Relaxed structures from a DFT study of these cases:
- H2 adsorbed on amorphous Si3N4 with 4.3 NH2 and 4.3 NH per nm², carrying the product of Mo(MeCp)(CO)2(NO) → Mo(MeCp)(CO)(NO)* + CO
- the reaction Mo(MeCp)(CO)(NO)* + H2 → Mo(MeCp)(CO)(NO)(H2) (which leaves the surface) on amorphous Si3N4 with 4.3 NH2 and 4.3 NH per nm², carrying the product of Mo(MeCp)(CO)2(NO) → Mo(MeCp)(CO)(NO)* + CO
- the reaction Mo(MeCp)(CO)(NO)* + H2 → MoH(MeCp)(CO)(NO)* + H* (with that H on an atom that held the fragment) on amorphous Si3N4 with 4.3 NH2 and 4.3 NH per nm², carrying the product of Mo(MeCp)(CO)2(NO) → Mo(MeCp)(CO)(NO)* + CO
- the reaction Mo(MeCp)(CO)(NO)* + H2 → MoH(CO)(NO)* + MeCpH on amorphous Si3N4 with 4.3 NH2 and 4.3 NH per nm², carrying the product of Mo(MeCp)(CO)2(NO) → Mo(MeCp)(CO)(NO)* + CO

They can include metastable forms and reference structures, such as a clean host or a free molecule. Learned potentials proposed many of the starting structures, and made any amorphous part.

A slab (C7H35MoN47O2Si31), relaxed in r2SCAN+rVV10 with the first 39 atoms held:
123
Lattice="10.7284 0 0 0.5929 10.8538 0 0 0 30" pbc="T T F"
H 2.188 4.547 6
H 5.754 2.33 6.18
H 10.494 4.26 6.169
H 3.997 7.335 6.398
H 6.981 8.052 6.418
H 3.483 2.948 6.589
H 6.258 10.457 6.727
H 5.228 4.858 6.786
Si 1.007 4.578 6.898
H 1.956 8.568 7.009
H 10.335 1.802 7.178
N 3.734 6.919 7.282
Si 5.192 1.868 7.478
N 3.711 2.662 7.536
N 8.811 6.255 7.483
H 2.967 10.382 7.474
N 5.474 0.144 7.553
H 8.732 0.884 7.606
H 11.187 8.916 7.608
N 0.959 6.191 7.706
Si 7.428 7.49 7.714
N 8.138 0.096 7.828
Si 4.791 5.75 7.882
Si 2.231 7.385 7.867
N 10.335 8.554 8.019
N 1.193 3.546 8.276
Si 10.277 6.88 8.401
N 3.258 10.443 8.433
Si 10.619 2.415 8.501
N 6.178 6.616 8.522
Si 6.696 0.455 8.708
N 6.376 2.136 8.84
Si 2.89 3.427 8.774
Si 9.291 9.658 8.783
Si 8.696 4.95 8.914
N 7.897 8.588 8.904
N 9.094 3.269 8.985
N 3.942 4.813 9.137
N 2.371 7.853 9.543
Si 2.248 0.793 9.615
N 0.528 1.137 9.567
Si 3.478 9.26 9.638
Si 7.493 3.032 9.847
N 9.788 5.974 9.783
N 7.279 4.751 9.902
N 3.064 2.26 9.999
N 4.982 8.647 9.987
Si 6.629 8.936 10.012
Si 6.411 6.205 10.219
N 7.108 10.536 10.343
N 9.653 10.503 10.314
Si 3.929 5.072 10.826
N 3.378 10.555 10.82
Si 10.514 0.279 10.912
Si 2.019 7.05 11.097
N 4.999 6.274 11.219
N 6.935 7.65 11.16
N 2.312 5.326 11.286
Si 10.042 5.748 11.436
N 7.78 2.462 11.465
Si 8.431 10.293 11.505
Si 3.642 2.446 11.624
N 4.651 3.77 11.596
Si 4.808 7.947 11.626
N 0.42 7.036 11.717
N 0.934 9.704 11.685
N 10.517 4.115 11.792
N 3.091 8.014 12.114
N 4.714 1.247 12.225
N 10.459 1.368 12.28
Si 9.42 2.792 12.276
N 8.98 8.814 12.336
Si 4.328 10.706 12.282
Si 1.436 4.264 12.403
Si 10.642 8.521 12.391
Si 6.429 1.738 12.529
H 5.092 3.997 12.484
N 8.768 6.05 12.535
N 2.221 2.711 12.601
Si 7.889 7.493 12.591
N 5.217 9.29 12.694
Si 2.173 9.345 12.816
N 7.245 0.265 12.866
H 6.174 9.582 12.88
H 8.486 5.278 13.132
Si 1.243 1.417 13.253
N 2.899 10.83 13.339
H 7.663 0.112 13.779
N 6.206 2.816 13.827
N 9.007 3.239 13.898
N 0.974 8.521 13.868
N 1.399 4.994 13.978
N 6.95 7.399 14.003
H 1.283 7.561 14.023
H 6.944 3.416 14.162
H 0.573 5.535 14.207
H 6.226 8.057 14.238
H 9.832 3.582 14.38
H 8.638 2.485 14.471
H 5.481 2.637 14.503
H 1.558 4.332 14.727
N 0.771 1.87 14.843
H 7.411 7.049 14.833
H 10.639 1.465 15.188
H 1.491 1.737 15.541
O 8.598 0.457 15.567
H 3.352 8.08 15.676
N 9.952 10.373 15.66
Mo 11.109 9.046 15.941
C 9.708 7.727 16.113
H 3.013 10.636 16.348
O 8.9 6.931 16.405
C 2.685 8.445 16.446
C 2.489 9.802 16.787
H 1.756 6.57 17.205
C 1.827 7.647 17.234
C 1.476 9.842 17.795
C 1.061 8.508 18.092
H 1.104 10.73 18.287
H 10.331 7.177 18.93
C 10.886 8.076 19.199
H 10.164 8.855 19.442
H 0.736 7.858 20.102

A slab (C7H37MoN47O2Si31), relaxed in r2SCAN+rVV10 with the first 39 atoms held:
125
Lattice="10.7284 0 0 0.5929 10.8538 0 0 0 30" pbc="T T F"
H 2.188 4.547 6
H 5.754 2.33 6.18
H 10.494 4.26 6.169
H 3.997 7.335 6.398
H 6.981 8.052 6.418
H 3.483 2.948 6.589
H 6.258 10.457 6.727
H 5.228 4.858 6.786
Si 1.007 4.578 6.898
H 1.956 8.568 7.009
H 10.335 1.802 7.178
N 3.734 6.919 7.282
Si 5.192 1.868 7.478
N 3.711 2.662 7.536
N 8.811 6.255 7.483
H 2.967 10.382 7.474
N 5.474 0.144 7.553
H 8.732 0.884 7.606
H 11.187 8.916 7.608
N 0.959 6.191 7.706
Si 7.428 7.49 7.714
N 8.138 0.096 7.828
Si 4.791 5.75 7.882
Si 2.231 7.385 7.867
N 10.335 8.554 8.019
N 1.193 3.546 8.276
Si 10.277 6.88 8.401
N 3.258 10.443 8.433
Si 10.619 2.415 8.501
N 6.178 6.616 8.522
Si 6.696 0.455 8.708
N 6.376 2.136 8.84
Si 2.89 3.427 8.774
Si 9.291 9.658 8.783
Si 8.696 4.95 8.914
N 7.897 8.588 8.904
N 9.094 3.269 8.985
N 3.942 4.813 9.137
N 2.371 7.853 9.543
Si 2.25 0.793 9.616
N 0.531 1.141 9.566
Si 3.478 9.261 9.637
N 9.79 5.972 9.784
Si 7.495 3.03 9.851
N 7.281 4.751 9.905
N 3.071 2.257 9.993
N 4.98 8.645 9.986
Si 6.627 8.937 10.01
Si 6.41 6.204 10.219
N 7.104 10.537 10.34
N 9.651 10.513 10.311
Si 3.934 5.069 10.826
N 3.381 10.554 10.82
Si 10.515 0.285 10.91
Si 2.017 7.051 11.096
N 4.999 6.273 11.222
N 6.928 7.652 11.162
N 2.319 5.327 11.302
Si 10.037 5.752 11.439
N 7.784 2.456 11.468
Si 8.428 10.301 11.5
Si 3.648 2.443 11.617
N 4.659 3.766 11.59
Si 4.809 7.947 11.627
N 0.417 7.038 11.716
N 0.935 9.696 11.655
N 10.507 4.119 11.806
N 3.088 8.007 12.12
N 4.712 1.245 12.228
N 10.472 1.36 12.286
Si 9.425 2.774 12.292
N 8.976 8.818 12.322
Si 4.322 10.707 12.29
Si 1.424 4.247 12.385
Si 10.636 8.53 12.373
Si 6.427 1.737 12.535
H 5.112 3.981 12.477
N 8.766 6.058 12.541
N 2.221 2.713 12.577
Si 7.887 7.503 12.59
N 5.213 9.289 12.696
Si 2.165 9.348 12.798
N 7.24 0.261 12.866
H 6.17 9.585 12.877
H 8.439 5.278 13.102
Si 1.271 1.426 13.282
N 2.886 10.819 13.336
H 7.656 0.11 13.779
N 6.204 2.825 13.823
N 9.013 3.22 13.914
N 0.951 8.557 13.859
N 1.275 4.857 14.007
N 6.956 7.413 14.009
H 1.243 7.6 14.045
H 6.988 3.353 14.181
H 0.607 5.596 14.186
H 6.237 8.078 14.246
H 9.777 3.721 14.353
H 8.768 2.445 14.526
H 5.5 2.615 14.514
H 2.122 5.016 14.538
H 7.427 7.074 14.837
N 0.97 1.885 14.895
H 0.904 2.884 15.047
H 0.285 1.377 15.437
O 8.526 0.522 15.568
H 3.403 8.452 15.646
N 9.911 10.466 15.635
H 3.481 2.218 15.789
Mo 11.098 9.161 15.924
C 9.714 7.827 16.136
H 4.082 2.312 16.222
H 2.24 0.111 16.343
O 8.913 7.032 16.442
C 2.705 8.744 16.42
C 2.407 10.076 16.782
H 1.933 6.786 17.17
C 1.911 7.866 17.197
C 1.396 10.019 17.792
C 1.085 8.655 18.07
H 0.363 0.015 18.294
H 10.475 7.198 18.902
C 10.954 8.138 19.176
H 10.171 8.852 19.43
H 0.826 7.962 20.074

A slab (C7H37MoN47O2Si31), relaxed in r2SCAN+rVV10 with the first 39 atoms held:
125
Lattice="10.7284 0 0 0.5929 10.8538 0 0 0 30" pbc="T T F"
H 2.188 4.547 6
H 5.754 2.33 6.18
H 10.494 4.26 6.169
H 3.997 7.335 6.398
H 6.981 8.052 6.418
H 3.483 2.948 6.589
H 6.258 10.457 6.727
H 5.228 4.858 6.786
Si 1.007 4.578 6.898
H 1.956 8.568 7.009
H 10.335 1.802 7.178
N 3.734 6.919 7.282
Si 5.192 1.868 7.478
N 3.711 2.662 7.536
N 8.811 6.255 7.483
H 2.967 10.382 7.474
N 5.474 0.144 7.553
H 8.732 0.884 7.606
H 11.187 8.916 7.608
N 0.959 6.191 7.706
Si 7.428 7.49 7.714
N 8.138 0.096 7.828
Si 4.791 5.75 7.882
Si 2.231 7.385 7.867
N 10.335 8.554 8.019
N 1.193 3.546 8.276
Si 10.277 6.88 8.401
N 3.258 10.443 8.433
Si 10.619 2.415 8.501
N 6.178 6.616 8.522
Si 6.696 0.455 8.708
N 6.376 2.136 8.84
Si 2.89 3.427 8.774
Si 9.291 9.658 8.783
Si 8.696 4.95 8.914
N 7.897 8.588 8.904
N 9.094 3.269 8.985
N 3.942 4.813 9.137
N 2.371 7.853 9.543
Si 2.246 0.792 9.615
N 0.527 1.143 9.573
Si 3.474 9.261 9.638
Si 7.493 3.033 9.848
N 9.797 5.955 9.785
N 7.276 4.751 9.897
N 3.073 2.253 9.986
N 4.977 8.648 9.988
Si 6.625 8.938 10.008
Si 6.412 6.205 10.22
N 7.102 10.538 10.34
N 9.649 10.508 10.313
Si 3.933 5.074 10.823
N 3.373 10.555 10.821
Si 10.507 0.285 10.915
Si 2.01 7.061 11.093
N 5.001 6.274 11.224
N 6.926 7.656 11.16
N 2.32 5.339 11.292
N 7.774 2.468 11.469
Si 10.047 5.757 11.451
Si 8.423 10.301 11.502
Si 3.644 2.437 11.609
N 4.645 3.767 11.592
Si 4.807 7.948 11.627
N 0.405 7.068 11.673
N 0.931 9.712 11.685
N 10.525 4.13 11.864
N 3.085 8.009 12.124
N 4.707 1.241 12.224
N 10.444 1.368 12.289
Si 9.41 2.795 12.3
N 8.965 8.824 12.331
Si 4.312 10.703 12.289
Si 1.459 4.27 12.4
Si 10.626 8.533 12.376
Si 6.419 1.74 12.529
H 5.098 3.981 12.479
N 8.749 6.055 12.521
N 2.213 2.692 12.558
Si 7.882 7.501 12.589
N 5.208 9.29 12.7
Si 2.154 9.334 12.828
N 7.236 0.269 12.865
H 6.166 9.59 12.873
Si 1.24 1.425 13.24
H 8.51 5.304 13.161
N 2.879 10.823 13.347
H 7.654 0.116 13.778
N 6.179 2.823 13.824
N 8.962 3.228 13.916
N 1.503 5.12 13.918
N 0.932 8.517 13.865
N 6.95 7.406 14.009
H 1.163 7.533 14.03
H 2.432 5.461 14.144
H 6.929 3.403 14.17
H 6.249 8.088 14.254
H 9.772 3.577 14.416
H 8.608 2.456 14.476
H 5.473 2.61 14.51
H 1.165 4.584 14.71
N 0.789 1.983 14.805
H 7.426 7.066 14.834
H 10.755 1.497 15.26
H 1.562 2.053 15.455
O 8.54 0.51 15.566
H 3.371 8.248 15.648
N 9.924 10.448 15.64
Mo 11.103 9.141 15.924
C 9.701 7.828 16.147
H 2.966 10.801 16.27
C 2.699 8.605 16.417
O 8.89 7.047 16.462
C 2.474 9.963 16.735
H 9.17 2.508 17.169
H 1.819 6.722 17.222
C 1.867 7.801 17.227
H 9.452 3.17 17.356
C 1.469 9.997 17.753
C 1.088 8.659 18.077
H 0.489 0.03 18.232
H 10.403 7.308 18.959
C 10.937 8.226 19.203
H 10.198 8.991 19.439
H 0.803 8.041 20.103

A slab (C7H35MoN47O2Si31), relaxed in r2SCAN+rVV10 with the first 39 atoms held:
123
Lattice="10.7284 0 0 0.5929 10.8538 0 0 0 30" pbc="T T F"
H 2.188 4.547 6
H 5.754 2.33 6.18
H 10.494 4.26 6.169
H 3.997 7.335 6.398
H 6.981 8.052 6.418
H 3.483 2.948 6.589
H 6.258 10.457 6.727
H 5.228 4.858 6.786
Si 1.007 4.578 6.898
H 1.956 8.568 7.009
H 10.335 1.802 7.178
N 3.734 6.919 7.282
Si 5.192 1.868 7.478
N 3.711 2.662 7.536
N 8.811 6.255 7.483
H 2.967 10.382 7.474
N 5.474 0.144 7.553
H 8.732 0.884 7.606
H 11.187 8.916 7.608
N 0.959 6.191 7.706
Si 7.428 7.49 7.714
N 8.138 0.096 7.828
Si 4.791 5.75 7.882
Si 2.231 7.385 7.867
N 10.335 8.554 8.019
N 1.193 3.546 8.276
Si 10.277 6.88 8.401
N 3.258 10.443 8.433
Si 10.619 2.415 8.501
N 6.178 6.616 8.522
Si 6.696 0.455 8.708
N 6.376 2.136 8.84
Si 2.89 3.427 8.774
Si 9.291 9.658 8.783
Si 8.696 4.95 8.914
N 7.897 8.588 8.904
N 9.094 3.269 8.985
N 3.942 4.813 9.137
N 2.371 7.853 9.543
Si 2.246 0.792 9.615
N 0.527 1.143 9.573
Si 3.475 9.261 9.638
Si 7.493 3.033 9.848
N 9.797 5.955 9.785
N 7.276 4.751 9.897
N 3.073 2.253 9.986
N 4.977 8.648 9.988
Si 6.625 8.938 10.009
Si 6.412 6.205 10.22
N 7.102 10.538 10.34
N 9.649 10.508 10.313
Si 3.933 5.074 10.823
N 3.373 10.555 10.821
Si 10.508 0.285 10.914
Si 2.01 7.061 11.092
N 5.001 6.274 11.224
N 6.926 7.655 11.16
N 2.32 5.339 11.291
N 7.774 2.468 11.469
Si 10.047 5.757 11.451
Si 8.423 10.301 11.503
Si 3.644 2.437 11.61
N 4.645 3.767 11.593
Si 4.806 7.948 11.627
N 0.405 7.068 11.672
N 0.931 9.712 11.685
N 10.525 4.13 11.864
N 3.085 8.009 12.124
N 4.707 1.241 12.225
N 10.444 1.368 12.289
Si 9.41 2.794 12.3
N 8.965 8.824 12.331
Si 4.312 10.703 12.289
Si 1.459 4.27 12.4
Si 10.626 8.533 12.376
Si 6.419 1.74 12.529
H 5.098 3.981 12.479
N 8.749 6.055 12.52
N 2.213 2.692 12.559
Si 7.882 7.501 12.589
N 5.208 9.29 12.7
Si 2.154 9.334 12.828
N 7.237 0.269 12.866
H 6.165 9.589 12.873
Si 1.24 1.425 13.24
H 8.51 5.305 13.161
N 2.879 10.823 13.347
H 7.656 0.117 13.778
N 6.179 2.823 13.823
N 8.964 3.226 13.917
N 1.503 5.12 13.918
N 0.932 8.517 13.864
N 6.95 7.406 14.009
H 1.163 7.532 14.029
H 2.432 5.46 14.144
H 6.932 3.401 14.17
H 6.249 8.088 14.253
H 9.776 3.575 14.413
H 8.615 2.451 14.476
H 5.475 2.61 14.511
H 1.163 4.587 14.71
N 0.79 1.981 14.808
H 7.428 7.069 14.834
H 10.762 1.483 15.262
H 1.567 2.046 15.453
O 8.559 0.522 15.573
H 3.374 8.251 15.64
N 9.934 10.453 15.644
Mo 11.105 9.137 15.925
C 9.697 7.832 16.148
H 2.968 10.799 16.279
C 2.702 8.602 16.413
O 8.883 7.054 16.463
C 2.477 9.957 16.74
H 1.824 6.713 17.207
C 1.871 7.792 17.219
C 1.472 9.984 17.758
C 1.092 8.645 18.074
H 0.491 0.014 18.243
H 10.413 7.284 18.95
C 10.943 8.204 19.198
H 10.2 8.965 19.436
H 0.809 8.019 20.098

A slab (C7H37MoN47O2Si31), relaxed in r2SCAN+rVV10 with the first 39 atoms held:
125
Lattice="10.7284 0 0 0.5929 10.8538 0 0 0 30" pbc="T T F"
H 2.188 4.547 6
H 5.754 2.33 6.18
H 10.494 4.26 6.169
H 3.997 7.335 6.398
H 6.981 8.052 6.418
H 3.483 2.948 6.589
H 6.258 10.457 6.727
H 5.228 4.858 6.786
Si 1.007 4.578 6.898
H 1.956 8.568 7.009
H 10.335 1.802 7.178
N 3.734 6.919 7.282
Si 5.192 1.868 7.478
N 3.711 2.662 7.536
N 8.811 6.255 7.483
H 2.967 10.382 7.474
N 5.474 0.144 7.553
H 8.732 0.884 7.606
H 11.187 8.916 7.608
N 0.959 6.191 7.706
Si 7.428 7.49 7.714
N 8.138 0.096 7.828
Si 4.791 5.75 7.882
Si 2.231 7.385 7.867
N 10.335 8.554 8.019
N 1.193 3.546 8.276
Si 10.277 6.88 8.401
N 3.258 10.443 8.433
Si 10.619 2.415 8.501
N 6.178 6.616 8.522
Si 6.696 0.455 8.708
N 6.376 2.136 8.84
Si 2.89 3.427 8.774
Si 9.291 9.658 8.783
Si 8.696 4.95 8.914
N 7.897 8.588 8.904
N 9.094 3.269 8.985
N 3.942 4.813 9.137
N 2.371 7.853 9.543
Si 2.249 0.793 9.616
N 0.528 1.137 9.567
Si 3.479 9.26 9.638
Si 7.493 3.032 9.847
N 9.787 5.975 9.783
N 7.28 4.751 9.902
N 3.064 2.26 9.999
N 4.982 8.647 9.988
Si 6.63 8.936 10.012
Si 6.411 6.205 10.218
N 7.108 10.536 10.343
N 9.653 10.504 10.313
Si 3.93 5.072 10.827
N 3.379 10.555 10.82
Si 10.514 0.279 10.911
Si 2.019 7.051 11.098
N 5 6.274 11.218
N 6.936 7.649 11.161
N 2.314 5.327 11.291
Si 10.042 5.748 11.435
N 7.78 2.461 11.464
Si 8.432 10.295 11.505
Si 3.643 2.446 11.624
N 4.653 3.769 11.595
Si 4.808 7.946 11.627
N 0.421 7.035 11.718
N 0.935 9.704 11.684
N 10.516 4.113 11.785
N 3.091 8.014 12.114
N 4.714 1.247 12.226
N 10.459 1.368 12.28
Si 9.419 2.792 12.274
N 8.982 8.815 12.335
Si 4.328 10.706 12.283
Si 1.433 4.262 12.4
Si 10.643 8.522 12.39
Si 6.429 1.739 12.53
H 5.086 4 12.486
N 8.769 6.051 12.535
N 2.221 2.71 12.6
Si 7.893 7.495 12.59
N 5.217 9.289 12.695
Si 2.174 9.346 12.815
N 7.246 0.265 12.866
H 6.174 9.581 12.88
H 8.487 5.278 13.132
Si 1.243 1.416 13.254
N 2.899 10.83 13.339
H 7.665 0.113 13.779
N 6.208 2.813 13.829
N 9.006 3.244 13.895
N 0.974 8.522 13.867
N 1.384 4.983 13.98
N 6.96 7.404 14.008
H 1.283 7.562 14.023
H 6.938 3.426 14.159
H 0.566 5.539 14.197
H 6.233 8.061 14.242
H 9.83 3.59 14.377
H 3.956 5.641 14.389
H 4.692 5.77 14.411
H 8.632 2.495 14.471
H 5.465 2.66 14.491
H 1.511 4.308 14.725
N 0.771 1.867 14.843
H 7.429 7.066 14.838
H 10.627 1.48 15.179
H 1.482 1.714 15.546
O 8.607 0.458 15.569
H 3.365 8.089 15.657
N 9.962 10.375 15.665
Mo 11.12 9.047 15.943
C 9.718 7.73 16.119
H 3.023 10.64 16.345
O 8.91 6.934 16.409
C 2.7 8.448 16.431
C 2.503 9.803 16.781
H 1.782 6.566 17.186
C 1.849 7.644 17.22
C 1.496 9.835 17.797
C 1.086 8.498 18.088
H 1.126 10.718 18.297
H 10.367 7.158 18.932
C 10.922 8.057 19.2
H 10.2 8.833 19.454
H 0.781 7.836 20.096

A slab (C7H37MoN47O2Si31), relaxed in r2SCAN+rVV10 with the first 39 atoms held:
125
Lattice="10.7284 0 0 0.5929 10.8538 0 0 0 30" pbc="T T F"
H 2.188 4.547 6
H 5.754 2.33 6.18
H 10.494 4.26 6.169
H 3.997 7.335 6.398
H 6.981 8.052 6.418
H 3.483 2.948 6.589
H 6.258 10.457 6.727
H 5.228 4.858 6.786
Si 1.007 4.578 6.898
H 1.956 8.568 7.009
H 10.335 1.802 7.178
N 3.734 6.919 7.282
Si 5.192 1.868 7.478
N 3.711 2.662 7.536
N 8.811 6.255 7.483
H 2.967 10.382 7.474
N 5.474 0.144 7.553
H 8.732 0.884 7.606
H 11.187 8.916 7.608
N 0.959 6.191 7.706
Si 7.428 7.49 7.714
N 8.138 0.096 7.828
Si 4.791 5.75 7.882
Si 2.231 7.385 7.867
N 10.335 8.554 8.019
N 1.193 3.546 8.276
Si 10.277 6.88 8.401
N 3.258 10.443 8.433
Si 10.619 2.415 8.501
N 6.178 6.616 8.522
Si 6.696 0.455 8.708
N 6.376 2.136 8.84
Si 2.89 3.427 8.774
Si 9.291 9.658 8.783
Si 8.696 4.95 8.914
N 7.897 8.588 8.904
N 9.094 3.269 8.985
N 3.942 4.813 9.137
N 2.371 7.853 9.543
Si 2.255 0.79 9.621
N 0.534 1.14 9.57
Si 3.487 9.259 9.629
Si 7.494 3.033 9.842
N 9.8 5.948 9.782
N 7.273 4.746 9.885
N 3.076 2.254 9.99
N 4.983 8.629 9.994
Si 6.639 8.926 10.037
Si 6.432 6.206 10.22
N 7.103 10.537 10.347
N 9.646 10.507 10.32
Si 3.936 5.085 10.824
N 3.406 10.549 10.819
Si 10.508 0.287 10.91
Si 1.976 7.052 11.08
N 7.018 7.612 11.122
N 5.019 6.279 11.247
N 2.315 5.338 11.288
Si 10.028 5.748 11.448
N 7.778 2.483 11.464
Si 8.419 10.325 11.521
Si 3.65 2.447 11.613
N 4.646 3.78 11.592
Si 4.73 7.944 11.613
N 11.105 7.071 11.672
N 0.944 9.716 11.673
N 10.519 4.128 11.871
N 3.044 7.98 12.118
N 4.725 1.264 12.235
N 10.462 1.369 12.283
Si 9.41 2.786 12.302
Si 4.362 10.707 12.281
Si 1.452 4.273 12.4
Si 10.636 8.549 12.379
N 8.98 8.863 12.377
Si 6.437 1.766 12.539
H 5.11 3.981 12.476
N 8.71 6.028 12.501
N 2.222 2.705 12.567
Si 7.923 7.524 12.568
N 5.218 9.273 12.619
Si 2.17 9.346 12.813
N 7.302 0.338 12.879
Si 1.256 1.426 13.233
H 8.638 5.381 13.279
N 2.908 10.829 13.335
H 5.857 9.157 13.399
H 7.616 0.088 13.808
N 6.182 2.874 13.818
N 8.976 3.178 13.936
N 1.457 5.13 13.915
N 0.951 8.532 13.861
H 1.187 7.547 14.016
N 7.071 7.696 14.054
H 6.968 3.393 14.187
H 2.386 5.408 14.209
H 4.496 5.979 14.157
H 9.813 3.457 14.437
H 6.565 6.895 14.408
H 8.62 2.38 14.459
H 5.495 2.633 14.516
H 1.029 4.629 14.686
N 0.804 1.968 14.808
H 4.604 5.627 14.806
H 7.641 8.066 14.804
H 0.092 1.424 15.281
H 1.591 2.084 15.434
O 8.536 0.458 15.644
H 3.437 8.331 15.588
N 9.936 10.41 15.691
Mo 11.148 9.122 15.937
C 9.79 7.769 16.196
H 2.373 0.003 16.261
C 2.768 8.653 16.375
O 9.009 6.971 16.543
C 2.509 9.997 16.722
H 1.96 6.73 17.164
C 1.976 7.81 17.187
C 1.522 9.984 17.757
C 1.188 8.631 18.066
H 1.116 10.851 18.258
H 10.561 7.223 18.951
C 11.074 8.152 19.201
H 10.318 8.891 19.466
H 0.963 7.968 20.086

A slab (C7H35MoN47O2Si31), relaxed in r2SCAN+rVV10 with the first 39 atoms held:
123
Lattice="10.7284 0 0 0.5929 10.8538 0 0 0 30" pbc="T T F"
H 2.188 4.547 6
H 5.754 2.33 6.18
H 10.494 4.26 6.169
H 3.997 7.335 6.398
H 6.981 8.052 6.418
H 3.483 2.948 6.589
H 6.258 10.457 6.727
H 5.228 4.858 6.786
Si 1.007 4.578 6.898
H 1.956 8.568 7.009
H 10.335 1.802 7.178
N 3.734 6.919 7.282
Si 5.192 1.868 7.478
N 3.711 2.662 7.536
N 8.811 6.255 7.483
H 2.967 10.382 7.474
N 5.474 0.144 7.553
H 8.732 0.884 7.606
H 11.187 8.916 7.608
N 0.959 6.191 7.706
Si 7.428 7.49 7.714
N 8.138 0.096 7.828
Si 4.791 5.75 7.882
Si 2.231 7.385 7.867
N 10.335 8.554 8.019
N 1.193 3.546 8.276
Si 10.277 6.88 8.401
N 3.258 10.443 8.433
Si 10.619 2.415 8.501
N 6.178 6.616 8.522
Si 6.696 0.455 8.708
N 6.376 2.136 8.84
Si 2.89 3.427 8.774
Si 9.291 9.658 8.783
Si 8.696 4.95 8.914
N 7.897 8.588 8.904
N 9.094 3.269 8.985
N 3.942 4.813 9.137
N 2.371 7.853 9.543
Si 2.248 0.793 9.615
N 0.528 1.137 9.568
Si 3.479 9.26 9.637
Si 7.493 3.032 9.847
N 9.788 5.975 9.784
N 7.279 4.751 9.902
N 3.064 2.259 9.998
N 4.982 8.646 9.987
Si 6.63 8.936 10.011
Si 6.411 6.205 10.219
N 7.107 10.536 10.343
N 9.653 10.503 10.314
Si 3.929 5.073 10.826
N 3.379 10.554 10.819
Si 10.514 0.278 10.911
Si 2.018 7.051 11.098
N 5 6.274 11.219
N 6.935 7.65 11.16
N 2.312 5.328 11.288
Si 10.042 5.748 11.437
N 7.78 2.462 11.464
Si 8.431 10.294 11.505
Si 3.643 2.446 11.623
N 4.65 3.77 11.596
Si 4.809 7.947 11.627
N 0.421 7.035 11.723
N 0.935 9.702 11.683
N 10.516 4.113 11.789
N 3.092 8.014 12.115
N 4.715 1.247 12.224
N 10.459 1.366 12.281
Si 9.42 2.791 12.275
N 8.98 8.814 12.337
Si 4.329 10.706 12.28
Si 1.436 4.262 12.399
Si 10.642 8.523 12.394
Si 6.429 1.738 12.528
H 5.091 3.996 12.485
N 8.766 6.05 12.535
N 2.219 2.708 12.597
Si 7.89 7.494 12.591
N 5.218 9.29 12.693
Si 2.175 9.346 12.815
N 7.244 0.264 12.865
H 6.175 9.582 12.88
H 8.486 5.278 13.134
Si 1.244 1.416 13.252
N 2.9 10.831 13.335
H 7.662 0.113 13.78
N 6.205 2.817 13.825
N 9.006 3.237 13.898
N 0.974 8.531 13.872
N 1.403 4.974 13.983
N 6.953 7.4 14.006
H 1.283 7.572 14.032
H 6.946 3.414 14.161
H 0.601 5.554 14.199
H 6.232 8.061 14.246
H 9.827 3.589 14.381
H 8.64 2.483 14.472
H 5.484 2.635 14.504
H 1.486 4.277 14.715
N 0.777 1.867 14.845
H 7.416 7.044 14.831
H 10.649 1.455 15.191
O 8.56 0.426 15.549
H 1.501 1.727 15.538
H 3.3 7.893 15.726
N 9.931 10.358 15.662
Mo 11.118 9.061 15.949
C 9.753 7.697 16.098
H 3.088 10.531 16.108
O 8.97 6.867 16.358
C 2.671 8.375 16.464
H 2.068 5.695 16.647
C 2.545 9.777 16.655
C 1.819 7.696 17.36
C 1.716 6.216 17.538
H 0.691 5.904 17.741
C 1.579 9.973 17.685
H 0.666 0.069 18.087
C 1.121 8.693 18.118
H 2.334 5.893 18.381
H 11.155 8.496 18.92
